With PBE, we obtain for NaLiAl2Se4 (space group P4/mmm) a formation energy of -0.7 eV per atom.